With GGA-PBEsol, we obtain for the (100) surface of Pb2SeTe in Pmn21 (11.4 Å film) an EA of 4.11 eV.
Calculations on Si2GeSn (100) in P2/m (13.3 Å thick hydrogen-passivated film) with HISS+SOC yield an EA of 3.74 eV.